compound & case & theory & remark & zero-phonon line (ZPL) for electron capture at q = +1 [eV] & Franck–Condon relaxation energy on electron trapping by the +1 charge state [eV] & average phonon energy ⟨ħω⟩ for electron trapping at a defect of charge +1 [meV] & S (Huang–Rhys, lower bound) for e⁻ capture at q = +1 & classical ΔE_b for nonradiative electron capture at charge +1 [eV] & full width at half maximum of the emission band at 300 K for electron capture at charge +1 [eV] \\
\hline
trigonal YOF & yttrium-site chromium (Cr_Y) & r2SCAN with HSE06 band edges & this method missed its lab check on levels & 3.55 & 1.72 & 72 & 24.1 & 0.48 & 0.88 \\